1. CaTaB4 (P6/mmm): the Boltzmann equation for a metal (r2SCAN, scaled by Ziman's formula, with PBEsol's spin-orbit correction) Ziman resistivity ρe-ph at T = 77 K (r²SCAN plus SOC correction, if any) 1.18 uOhm cm